First-principles data

When one impact of a neutral 25 eV F atom on pristine Cu(111) (incident along the normal, on a line that passes 0.71 Å from Cu at the top and 1.90 Å from Cu at the top, slab at 0 K) is calculated with r2SCAN molecular dynamics (remark: not checked against measurements; one trajectory, not a mean), the kinetic energy of the reflected F is 7.26 eV, the share of its energy that the reflected F keeps is 29.0 %, the exit angle of the reflected F (from the normal) is 73 degrees and the scattering angle of the reflected F (from its incident direction) is 107 degrees.